Calculated properties

When F_{i} in rhodium (Rh) [Fm-3m, no. 225] (lowest-energy site, F coordinated by 4 Rh) is calculated with r²SCAN, the minimum F-Rh distance is 1.99 Å and the distance from F to the nearest ideal Rh lattice site is 1.65 Å.